{"compound": "BeP2 (beryllium diphosphide)", "space_group": "#14", "method": "r2SCAN meta-GGA", "Pugh ratio (K/G)": 1.28, "P-wave velocity VP [km s⁻¹]": 8.57, "transverse speed of sound [km s⁻¹]": 5.30, "average speed of sound [km s⁻¹]": 5.85, "Debye temperature [K]": 687, "minimum phonon thermal conductivity [W/mK]": 1.7}